Simulation summary

## Zn3Al2S6 (R3), (01-12) surface
r²SCAN results
surface energy: 0.7 J/m2

## cubic perovskite NbSrO3 (Pm-3m), (310) surface
r²SCAN results
surface energy: 1.3 J/m2

## Rh2SrGe2 (I4/mmm), (116) surface
r²SCAN results
surface energy: 1.2 J/m2

## Ce3GeO8 (I-42m), (213) surface
r²SCAN results
surface energy: 1.1 J/m2